DFT results

formula & symmetry & theory & theoretical smallest direct gap [eV] \\
\hline
GaAuSTe & Cc & AM05 & 1.482 \\
BaSiCl6 & Fm-3m & hybrid DFT (HSE06) & 4.398 \\
C8H4N2S2 & P21/c & mTASK & 3.830 \\
AgLaAsF & P4/nmm & LAK & 0.468 \\